Relaxed structures from a DFT study of one Re atom on free-standing monolayer 1H-MoTe2 with one Te vacancy in the upper face

They can include metastable forms and reference structures, such as a clean host or a free molecule. Learned potentials proposed many of the starting structures, and made any amorphous part.

A slab (Mo21ReTe41, net moment 1 μB), relaxed in r2SCAN+rVV10:
63
Lattice="15.928 3.0653 0 -10.6187 12.2614 0 0 0 18" pbc="T T F"
Re 1.921 13.364 6.489
Te 12.348 3.298 7.731
Te 3.73 12.099 7.729
Te 5.296 15.312 7.654
Te 1.797 3.029 7.829
Te -1.753 3.137 7.772
Te 8.841 3.088 7.848
Te 1.803 9.164 7.837
Te 7.158 12.233 7.781
Te -7.083 12.285 7.823
Te -0.002 12.253 7.82
Te 5.325 3.067 7.898
Te -3.524 6.141 7.871
Te 0.029 6.141 7.869
Te 3.565 6.104 7.897
Te 7.097 6.128 7.912
Te 10.596 6.186 7.902
Te 5.353 9.133 7.908
Te -5.265 9.199 7.87
Te -1.739 9.188 7.858
Te 8.865 9.202 7.889
Te -3.538 12.277 7.86
Mo 1.645 0.933 9.542
Mo 14.254 4.125 9.473
Mo 5.393 13.34 9.476
Mo 1.923 13.365 9.543
Mo 0.02 4.051 9.614
Mo -7.081 10.242 9.615
Mo 0.07 10.183 9.641
Mo -1.765 13.338 9.646
Mo -3.491 4.083 9.654
Mo 3.53 4.051 9.675
Mo 7.112 4.08 9.694
Mo 10.592 4.097 9.658
Mo 5.327 7.114 9.712
Mo -5.288 7.153 9.677
Mo -1.752 7.155 9.664
Mo 1.799 7.157 9.672
Mo 8.847 7.184 9.71
Mo -3.493 10.238 9.655
Mo 3.54 10.176 9.656
Mo 7.102 10.257 9.665
Mo -5.319 13.273 9.66
Te 12.54 3.104 11.334
Te 0.127 12.323 11.332
Te 3.652 12.359 11.335
Te 1.708 2.926 11.409
Te -1.689 2.969 11.408
Te 0.02 6.089 11.435
Te -5.302 9.235 11.431
Te -7.198 12.263 11.406
Te 7.045 12.38 11.409
Te 5.308 3.04 11.471
Te 8.889 3.062 11.489
Te -3.507 6.12 11.463
Te 3.529 6.089 11.487
Te 7.1 6.118 11.511
Te 10.659 6.138 11.465
Te -1.726 9.213 11.451
Te 1.799 9.199 11.479
Te 5.33 9.21 11.466
Te 8.856 9.247 11.488
Te -3.521 12.273 11.452

A slab (Mo21ReTe41, net moment 5 μB), relaxed in r2SCAN+rVV10:
63
Lattice="15.928 3.0653 0 -10.6187 12.2614 0 0 0 18" pbc="T T F"
Re 1.814 1.037 6.278
Te 5.243 15.245 7.923
Te -1.799 3.06 8.022
Te 1.785 3.201 7.966
Te -6.977 12.201 8.018
Te 3.518 12.203 8.017
Te 7.093 12.199 8.019
Te 5.355 3.078 8.085
Te 8.871 3.067 8.12
Te 12.388 3.084 8.064
Te -3.535 6.117 8.107
Te 7.1 6.132 8.129
Te 10.621 6.126 8.125
Te -0.016 6.162 8.088
Te 3.57 6.153 8.102
Te -5.278 9.153 8.093
Te -1.767 9.201 8.108
Te 1.769 9.182 8.103
Te 5.317 9.179 8.115
Te 8.862 9.173 8.118
Te -3.498 12.259 8.095
Te 0.012 12.258 8.108
Mo 1.716 1.058 9.649
Mo 5.292 13.265 9.738
Mo -0.027 4.058 9.826
Mo 14.262 4.066 9.768
Mo -7.097 10.177 9.839
Mo 5.327 1.032 9.863
Mo -3.509 4.064 9.893
Mo 3.549 4.07 9.861
Mo 7.097 4.085 9.914
Mo 10.653 4.08 9.907
Mo -5.296 7.13 9.91
Mo 1.778 7.134 9.894
Mo 5.321 7.144 9.919
Mo 8.862 7.149 9.928
Mo -1.776 7.153 9.902
Mo -3.543 10.223 9.897
Mo 0.011 10.209 9.903
Mo 3.538 10.224 9.888
Mo 7.086 10.22 9.89
Mo -1.756 13.281 9.909
Mo 1.824 13.299 9.858
Te -7.218 12.281 11.543
Te -1.696 2.962 11.645
Te 1.712 2.955 11.582
Te 12.54 3.071 11.639
Te 3.606 12.335 11.65
Te 7.02 12.335 11.629
Te 5.296 3.047 11.679
Te 8.883 3.059 11.709
Te -3.522 6.102 11.703
Te -0.002 6.081 11.663
Te 3.534 6.089 11.689
Te 7.089 6.122 11.722
Te 10.655 6.119 11.708
Te -5.336 9.203 11.676
Te -1.771 9.199 11.697
Te 1.784 9.189 11.692
Te 5.311 9.211 11.693
Te 8.846 9.21 11.711
Te -3.557 12.268 11.692
Te 0.051 12.278 11.674

A slab (Mo21ReTe41, net moment 1 μB), relaxed in r2SCAN+rVV10:
63
Lattice="15.928 3.0653 0 -10.6187 12.2614 0 0 0 18" pbc="T T F"
Te -1.779 3.105 7.125
Te 1.779 3.104 7.128
Te 12.347 3.055 7.126
Te -7.044 12.249 7.126
Te 3.507 12.236 7.124
Te 7.107 12.233 7.126
Te 8.826 3.06 7.212
Te -3.537 6.148 7.209
Te 7.077 6.132 7.226
Te 3.542 6.153 7.212
Te -1.771 9.197 7.214
Te 1.751 9.191 7.209
Te 8.864 9.182 7.211
Te -3.528 12.251 7.209
Te 5.294 3.057 7.32
Te 15.925 3.064 7.279
Te -0.003 6.127 7.322
Te 10.632 6.125 7.319
Te -5.314 9.201 7.323
Te 5.305 9.214 7.319
Te 0.003 12.263 7.323
Mo 1.916 1.107 8.944
Mo 14.006 4.175 8.942
Mo 5.306 13.108 8.94
Mo -0.001 3.955 9.011
Mo 10.621 3.978 9.024
Mo -3.439 4.141 9.025
Mo 3.44 4.14 9.025
Mo 7.133 4.118 9.045
Mo -5.306 7.071 9.043
Mo 5.305 7.092 9.044
Mo -1.841 7.194 9.045
Mo 1.837 7.198 9.043
Mo 8.795 7.187 9.044
Mo -0.001 10.136 9.045
Mo -7.197 10.284 9.011
Mo -3.47 10.26 9.045
Mo 3.44 10.283 9.026
Mo 7.172 10.278 9.024
Mo -5.317 13.169 9.026
Mo -1.845 13.323 9.043
Mo 1.884 13.352 9.011
Re 15.923 3.065 10.177
Te -5.341 9.213 10.749
Te 5.307 9.229 10.75
Te 0.028 12.281 10.749
Te 5.282 3.051 10.751
Te 0 6.096 10.75
Te 10.643 6.117 10.75
Te -1.745 3.014 10.854
Te 1.744 3.016 10.853
Te 8.849 3.064 10.868
Te 12.441 3.071 10.852
Te -3.534 6.127 10.872
Te 3.535 6.132 10.869
Te 7.077 6.132 10.867
Te -1.771 9.196 10.876
Te 1.769 9.205 10.873
Te 8.849 9.2 10.868
Te -7.138 12.264 10.855
Te -3.548 12.259 10.872
Te 3.568 12.312 10.855
Te 7.046 12.306 10.852

A slab (Mo21ReTe41, net moment 3 μB), relaxed in r2SCAN+rVV10:
63
Lattice="15.928 3.0653 0 -10.6187 12.2614 0 0 0 18" pbc="T T F"
Te 12.162 2.937 7.006
Te -6.862 12.128 7.001
Te 5.298 3.062 7.245
Te 8.775 3.065 7.232
Te 0.011 6.258 7.193
Te -5.268 9.14 7.248
Te -3.489 12.235 7.222
Te -0.022 12.208 7.244
Te 3.517 12.266 7.211
Te 7.11 12.256 7.217
Te 5.31 15.287 7.229
Te -1.799 3.098 7.277
Te 1.793 3.106 7.276
Te -3.519 6.125 7.272
Te 10.585 6.133 7.262
Te 3.534 6.163 7.288
Te 7.046 6.158 7.277
Te -1.765 9.178 7.27
Te 1.792 9.208 7.286
Te 5.312 9.234 7.295
Te 8.851 9.198 7.273
Mo 2.219 0.888 8.88
Mo 13.697 3.951 8.887
Mo 10.575 4.045 9.006
Mo 7.042 4.09 9.049
Mo -7.028 10.247 8.997
Mo -3.529 10.212 9.044
Mo -5.281 13.241 9
Mo -1.77 13.282 9.03
Mo 1.729 13.315 8.997
Mo 5.309 13.281 8.954
Re -0.007 1.891 9.084
Mo 3.558 4.103 9.056
Mo -0.001 4.417 9.095
Mo -5.284 7.124 9.068
Mo -1.747 7.144 9.086
Mo 1.752 7.168 9.094
Mo 5.291 7.185 9.084
Mo 8.827 7.155 9.066
Mo 12.363 7.157 9.057
Mo -0.002 10.194 9.068
Mo 3.532 10.282 9.069
Mo 7.108 10.262 9.064
Te -1.794 2.944 10.821
Te 1.784 2.946 10.817
Te 5.302 3.022 10.829
Te 8.819 3.062 10.829
Te 10.596 6.09 10.827
Te -5.306 9.187 10.826
Te -3.523 12.26 10.828
Te 0 12.261 10.822
Te 3.561 12.398 10.816
Te 7.07 12.381 10.804
Te 12.305 3.006 10.898
Te -3.529 6.104 10.875
Te 3.536 6.129 10.876
Te 7.059 6.134 10.862
Te -1.783 9.207 10.865
Te 1.796 9.242 10.874
Te 8.846 9.207 10.866
Te 5.316 9.26 10.858
Te -7.007 12.201 10.892
Te 0.006 6.255 10.999

A slab (Mo21ReTe41, net moment 3 μB), relaxed in r2SCAN+rVV10:
63
Lattice="15.928 3.0653 0 -10.6187 12.2614 0 0 0 18" pbc="T T F"
Te 0.012 6.292 7.035
Te 12.222 3.019 7.06
Te 1.675 9.212 7.082
Te 8.984 9.169 7.097
Te -6.941 12.226 7.066
Te -1.8 3.013 7.17
Te 1.811 3.054 7.189
Te 5.306 3.107 7.198
Te 8.781 3.101 7.208
Te -3.482 6.118 7.163
Te 10.597 6.123 7.202
Te 3.554 6.232 7.181
Te 7.045 6.231 7.199
Te -5.231 9.166 7.179
Te -1.803 9.217 7.166
Te -0.097 12.244 7.192
Te -3.55 12.285 7.187
Te 7.278 12.343 7.206
Te 3.361 12.356 7.214
Te 5.327 9.464 7.294
Re -0.005 2.003 8.934
Mo 0.003 4.48 8.934
Mo 2.233 0.939 9.029
Mo 5.322 1.049 9.003
Mo 13.679 3.985 9.023
Mo -3.553 4.107 8.973
Mo 10.574 4.086 8.999
Mo 3.566 4.183 8.974
Mo 7.036 4.168 8.991
Mo -5.231 7.109 8.981
Mo -1.731 7.171 8.964
Mo 1.739 7.222 8.964
Mo 8.856 7.205 8.985
Mo 5.289 7.292 8.98
Mo -3.524 10.227 8.987
Mo -0.037 10.172 8.98
Mo 3.208 10.231 8.985
Mo 7.449 10.229 8.989
Mo -6.853 10.32 9.01
Mo 5.324 11.821 8.998
Mo -1.826 13.291 8.993
Mo 1.541 13.388 9.008
Te 5.307 14.677 9.191
Te -1.779 3.026 10.747
Te 1.792 3.07 10.733
Te 5.325 9.453 10.679
Te 5.293 3.121 10.78
Te 8.772 3.101 10.78
Te -3.466 6.113 10.781
Te 10.605 6.137 10.771
Te 3.541 6.231 10.762
Te 7.042 6.239 10.771
Te -5.211 9.149 10.804
Te -1.794 9.195 10.788
Te -0.108 12.224 10.795
Te -3.54 12.276 10.801
Te 3.336 12.317 10.8
Te 7.3 12.308 10.809
Te 0.013 6.259 10.87
Te 1.667 9.188 10.868
Te 8.994 9.167 10.872
Te 12.192 3.012 10.962
Te -6.911 12.217 10.965

A slab (Mo21ReTe41, net moment 1 μB), relaxed in r2SCAN+rVV10:
63
Lattice="15.928 3.0653 0 -10.6187 12.2614 0 0 0 18" pbc="T T F"
Te -1.745 3.015 7.146
Te 1.746 3.017 7.148
Te 8.849 3.064 7.133
Te 12.441 3.071 7.148
Te -3.534 6.126 7.128
Te 3.535 6.131 7.133
Te 7.078 6.132 7.135
Te -1.771 9.197 7.124
Te 1.769 9.205 7.128
Te 8.849 9.2 7.132
Te -7.137 12.264 7.146
Te -3.548 12.259 7.128
Te 3.568 12.311 7.146
Te 7.046 12.308 7.148
Te 0 6.097 7.25
Te 5.282 3.051 7.251
Te 10.644 6.117 7.251
Te -5.341 9.213 7.251
Te 5.306 9.228 7.251
Te 0.028 12.28 7.251
Re -0.002 0.002 7.823
Mo -0.001 3.955 8.989
Mo 10.621 3.978 8.977
Mo -3.439 4.141 8.975
Mo 3.44 4.141 8.977
Mo 7.133 4.117 8.957
Mo -5.307 7.071 8.958
Mo 5.305 7.092 8.957
Mo -1.842 7.193 8.955
Mo 1.837 7.198 8.958
Mo 8.795 7.187 8.956
Mo -0.001 10.137 8.955
Mo -7.197 10.284 8.989
Mo -3.47 10.259 8.955
Mo 3.44 10.282 8.975
Mo 7.171 10.278 8.976
Mo -5.317 13.168 8.975
Mo -1.844 13.322 8.958
Mo 1.883 13.351 8.989
Mo 1.918 1.107 9.057
Mo 14.008 4.175 9.058
Mo 5.306 13.111 9.058
Te -0.002 0 10.722
Te 5.295 3.057 10.682
Te -0.003 6.127 10.678
Te 10.632 6.125 10.682
Te -5.314 9.201 10.678
Te 5.306 9.214 10.681
Te 0.003 12.263 10.678
Te 8.827 3.059 10.789
Te -3.537 6.149 10.792
Te 7.078 6.132 10.775
Te 3.543 6.154 10.789
Te -1.771 9.196 10.786
Te 1.752 9.191 10.792
Te 8.864 9.183 10.789
Te -3.527 12.25 10.792
Te -1.778 3.104 10.875
Te 1.778 3.104 10.873
Te 12.348 3.055 10.873
Te -7.044 12.248 10.876
Te 3.508 12.237 10.876
Te 7.105 12.234 10.873

A slab (Mo21ReTe41, net moment 1 μB), relaxed in r2SCAN+rVV10:
63
Lattice="15.928 3.0653 0 -10.6187 12.2614 0 0 0 18" pbc="T T F"
Re 0.001 3.875 6.489
Te -1.999 2.943 7.729
Te 1.999 2.945 7.731
Te 5.31 15.307 7.654
Te 12.332 2.972 7.782
Te -3.577 6.079 7.837
Te 0.001 6.097 7.82
Te 3.571 6.086 7.848
Te -7.019 12.172 7.773
Te 3.569 12.214 7.824
Te 7.042 12.217 7.83
Te 5.376 3.018 7.902
Te 8.854 3.009 7.89
Te 7.076 6.077 7.912
Te 10.55 6.086 7.908
Te -5.308 9.126 7.87
Te -1.785 9.135 7.858
Te 1.79 9.147 7.86
Te 5.311 9.142 7.898
Te 8.82 9.149 7.897
Te -3.531 12.204 7.872
Te -0.012 12.183 7.87
Mo 1.761 0.881 9.473
Mo 0.001 3.873 9.542
Mo 14.175 3.948 9.477
Mo 5.302 13.397 9.542
Mo -1.829 7.07 9.641
Mo 1.824 7.082 9.646
Mo -7.113 10.18 9.615
Mo 1.799 13.233 9.615
Mo 7.114 4.034 9.711
Mo 10.648 4.008 9.665
Mo 3.569 4.066 9.658
Mo -5.313 7.085 9.673
Mo 5.294 7.088 9.694
Mo 8.814 7.117 9.712
Mo 12.359 7.135 9.656
Mo 0.001 10.129 9.655
Mo -3.539 10.163 9.665
Mo 3.543 10.193 9.66
Mo 7.06 10.205 9.676
Mo -5.329 13.204 9.654
Mo -1.773 13.225 9.677
Te -1.734 2.881 11.336
Te 1.734 2.876 11.334
Te -0.003 5.95 11.331
Te 12.516 2.997 11.409
Te -5.348 9.161 11.436
Te -7.196 12.201 11.408
Te 0.038 12.196 11.431
Te 3.608 12.324 11.406
Te 6.997 12.346 11.409
Te 5.303 2.988 11.465
Te 8.897 2.994 11.488
Te -3.545 6.065 11.48
Te 3.524 6.059 11.49
Te 7.065 6.08 11.511
Te 10.628 6.067 11.467
Te -1.77 9.111 11.451
Te 1.778 9.134 11.453
Te 5.295 9.171 11.471
Te 8.826 9.187 11.487
Te -3.558 12.199 11.464

A slab (Mo21ReTe41, net moment 3 μB), relaxed in r2SCAN+rVV10:
63
Lattice="15.928 3.0653 0 -10.6187 12.2614 0 0 0 18" pbc="T T F"
Te 12.203 3 7.072
Te -6.907 12.188 7.072
Te -0.005 0.119 7.226
Te -1.778 3.103 7.229
Te 1.776 3.107 7.229
Te -3.489 12.216 7.25
Te 5.303 3.069 7.261
Te 8.778 3.06 7.252
Te -3.54 6.098 7.323
Te 0.017 6.117 7.312
Te 3.55 6.13 7.34
Te 7.052 6.174 7.301
Te 10.582 6.153 7.275
Te -1.742 9.143 7.304
Te -5.28 9.157 7.285
Te 1.799 9.195 7.329
Te 8.824 9.24 7.313
Te 5.304 9.259 7.341
Te -0.005 12.214 7.277
Te 3.575 12.345 7.326
Te 7.04 12.352 7.328
Mo 2.048 0.974 8.895
Mo 13.872 4.04 8.895
Mo 10.566 4.076 9.02
Mo -7.029 10.276 9.043
Mo -5.27 13.26 9.021
Mo 1.723 13.343 9.04
Mo 3.539 4.022 9.084
Mo 0.002 4.074 9.107
Mo 7.047 4.099 9.072
Mo -5.307 7.137 9.107
Mo -1.75 7.102 9.116
Mo 1.766 7.137 9.127
Mo 12.382 7.082 9.08
Mo 5.309 7.19 9.122
Mo 8.829 7.179 9.094
Mo -3.514 10.192 9.076
Mo 0.007 10.192 9.103
Mo 3.534 10.289 9.12
Mo 7.083 10.297 9.115
Mo -1.773 13.272 9.055
Mo 5.304 13.505 9.118
Re -0.006 0.723 10.116
Te 8.825 3.061 10.847
Te -1.749 2.93 10.888
Te 1.744 2.932 10.889
Te 5.321 3.02 10.862
Te 12.322 3.066 10.858
Te -3.539 6.066 10.889
Te 0.011 6.098 10.928
Te 3.548 6.089 10.892
Te 7.071 6.138 10.894
Te 10.586 6.096 10.86
Te -5.303 9.204 10.866
Te -1.765 9.169 10.895
Te 1.786 9.214 10.911
Te 8.833 9.227 10.906
Te 5.309 9.267 10.909
Te -3.525 12.25 10.853
Te -7.025 12.258 10.859
Te 0 12.27 10.856
Te 3.546 12.429 10.876
Te 7.068 12.43 10.874

A slab (Mo21ReTe41, net moment 3 μB), relaxed in r2SCAN+rVV10:
63
Lattice="15.928 3.0653 0 -10.6187 12.2614 0 0 0 18" pbc="T T F"
Te -1.748 2.929 7.114
Te 1.746 2.932 7.111
Te 5.321 3.02 7.137
Te 12.322 3.066 7.142
Te -3.539 6.065 7.111
Te 0.012 6.098 7.071
Te 3.548 6.09 7.108
Te 7.071 6.139 7.105
Te 10.586 6.096 7.14
Te -5.303 9.204 7.134
Te -1.765 9.169 7.104
Te 1.786 9.215 7.088
Te 8.834 9.227 7.093
Te 5.309 9.268 7.091
Te -3.526 12.249 7.146
Te -7.026 12.259 7.141
Te -0.001 12.27 7.143
Te 3.545 12.43 7.124
Te 7.068 12.431 7.126
Te 8.825 3.061 7.153
Re -0.008 0.722 7.886
Mo 3.539 4.023 8.916
Mo 0.004 4.075 8.893
Mo 7.047 4.099 8.927
Mo -5.307 7.137 8.892
Mo -1.749 7.102 8.883
Mo 1.766 7.138 8.872
Mo 12.381 7.081 8.92
Mo 5.309 7.19 8.877
Mo 8.829 7.178 8.905
Mo -3.514 10.192 8.924
Mo 0.007 10.192 8.896
Mo 3.533 10.289 8.88
Mo 7.083 10.297 8.884
Mo -1.774 13.271 8.944
Mo 5.304 13.504 8.883
Mo 10.566 4.076 8.979
Mo -7.029 10.276 8.957
Mo -5.27 13.26 8.979
Mo 1.722 13.344 8.96
Mo 2.046 0.975 9.105
Mo 13.87 4.036 9.106
Te 5.303 3.07 10.739
Te 8.777 3.06 10.747
Te -3.54 6.098 10.676
Te 0.018 6.118 10.687
Te 3.55 6.13 10.659
Te 7.052 6.174 10.698
Te 10.581 6.153 10.725
Te -1.742 9.142 10.695
Te -5.279 9.157 10.714
Te 1.799 9.196 10.671
Te 8.824 9.239 10.686
Te 5.304 9.259 10.657
Te -0.006 12.214 10.723
Te 3.575 12.345 10.674
Te 7.041 12.351 10.673
Te -0.005 0.118 10.775
Te -1.777 3.103 10.77
Te 1.777 3.108 10.772
Te -3.49 12.216 10.75
Te 12.201 2.999 10.929
Te -6.907 12.188 10.927

A slab (Mo21ReTe41, net moment 3 μB), relaxed in r2SCAN+rVV10:
63
Lattice="15.928 3.0653 0 -10.6187 12.2614 0 0 0 18" pbc="T T F"
Te 0.006 6.256 7.001
Te 12.305 3.007 7.101
Te -3.529 6.104 7.123
Te 3.537 6.13 7.124
Te 7.059 6.137 7.137
Te -1.784 9.207 7.133
Te 1.796 9.241 7.124
Te 8.846 9.209 7.132
Te 5.317 9.265 7.146
Te -7.008 12.204 7.109
Te -1.794 2.943 7.179
Te 1.785 2.946 7.183
Te 5.302 3.023 7.172
Te 8.819 3.064 7.17
Te 10.596 6.091 7.174
Te -5.306 9.188 7.176
Te -3.524 12.262 7.17
Te -0.001 12.261 7.18
Te 3.559 12.398 7.182
Te 7.071 12.382 7.194
Re -0.006 1.896 8.917
Mo 3.558 4.106 8.945
Mo -0.001 4.42 8.904
Mo -5.283 7.122 8.931
Mo -1.749 7.144 8.913
Mo 1.755 7.169 8.906
Mo 5.292 7.185 8.916
Mo 8.826 7.158 8.934
Mo 12.364 7.16 8.943
Mo -0.002 10.19 8.931
Mo 3.527 10.285 8.931
Mo 7.113 10.266 8.936
Mo 10.575 4.045 8.994
Mo 7.045 4.094 8.951
Mo -3.526 10.215 8.955
Mo -7.029 10.25 9.002
Mo -5.281 13.241 9
Mo -1.773 13.284 8.969
Mo 1.731 13.318 9.002
Mo 5.308 13.271 9.047
Mo 2.22 0.894 9.122
Mo 13.695 3.956 9.113
Te -1.8 3.098 10.724
Te 1.795 3.108 10.726
Te -3.519 6.126 10.729
Te 10.584 6.134 10.736
Te 3.536 6.165 10.713
Te 7.046 6.16 10.724
Te -5.268 9.141 10.749
Te -1.765 9.178 10.731
Te 1.791 9.208 10.715
Te 5.313 9.238 10.702
Te 8.852 9.199 10.729
Te 5.3 3.064 10.754
Te 8.775 3.067 10.768
Te 0.011 6.259 10.807
Te -3.489 12.236 10.779
Te -0.023 12.208 10.753
Te 3.513 12.266 10.793
Te 7.113 12.257 10.786
Te 5.31 15.284 10.765
Te 12.163 2.938 10.994
Te -6.862 12.129 10.999
